First-principles data

Compound  Space group  Functional  Result
tetragonal Ti2MnPdPt2Al2  #115  DFT (r2SCAN)  d(log moment)/d(log volume) 1.71; bulk modulus B 159 GPa
tetragonal CrPdPt2  #123  DFT (r2SCAN)  unscreened intraband plasma energy 5.58 eV; lowest bare plasma energy over all polarisations 5.49 eV; ħω of the lowest plasmon 21.52 eV; plasmonic FOM (−Re ε/Im ε) at 633 nm 0.59; solar absorptance α_s (opaque) 27 %; daylight transmittance of a 10 nm film 23 %
monoclinic Hf2Ti3Sb2  #12  DFT (r2SCAN)  (ρλ)_max (worst transport axis) 55.9 ×10⁻¹⁶ Ω m²
monoclinic Mn3Sb(PO4)4  #6  r2SCAN+U  hole effective mass along [010] 7.2 m₀
orthorhombic Y3Sc  #59  DFT (r2SCAN)  average volume per atom 31.4 Å^3/atom
triclinic potassium tetraborate  #2  r2SCAN shifted to the HSE06 gap  direct-transition absorption onset at α = 1 × 10⁴ cm⁻¹ 7.42 eV; calculated energy difference ΔE (absorption onset minus band gap) 0.77 eV; direct-transition absorption onset at α = 10 × 10⁴ cm⁻¹ 8.56 eV; direct absorption coefficient at 589 nm 0.00 per μm; ideal solar cell efficiency for a 0.5 μm thick absorber with direct absorption only 0.0 %
monoclinic Rb2Rh(CO3)2  #12  DFT (r2SCAN)  density of states effective mass for electrons 24 m₀; effective density of states in the conduction band at 300 K 3e+21 cm⁻³; CB1–CB2 separation within the CBM spin channel 0.89 eV; m_h* 7.8 m₀; hole density-of-states effective mass 13 m₀; valence-band effective DOS at 300 K 1.1e+21 cm⁻³
hexagonal Rb2PdF6  #186  DFT (r2SCAN)  average atomic basin volume of rubidium from Bader analysis 24.3 Å³; average atomic basin volume of palladium from Bader analysis 10.2 Å³; average atomic basin volume of fluorine from Bader analysis 15.0 Å³
tetragonal Ca2IrAu  #123  DFT (r2SCAN)  450 nm reflectance 57 %; 550 nm reflectance 62 %; 633 nm reflectance 67 %; 650 nm reflectance 67 %
α-KAl(NH2)4  -  DFT (r2SCAN)  bulk elastic modulus 17 GPa
hexagonal GaZr4N3  #194  DFT (r2SCAN)  interband contribution to ε_2 at 0.5 eV 60; interband contribution to ε_2 at 0.75 eV 58; interband contribution to ε_2 at 1 eV 60; interband contribution to ε_2 at 1.25 eV 38; interband contribution to ε_2 at 1.5 eV 33; interband contribution to ε_2 at 2 eV 26
rhombohedral cadmium oxide  #160  r2SCAN+SOC  spin-splitting energy ΔE (VB) 0.00 meV; k-linear spin-splitting coefficient of the valence band 0.38 eV Å; magnitude of the conduction-band spin splitting 0.00 meV; k-linear conduction-band spin-splitting coefficient 0.23 eV Å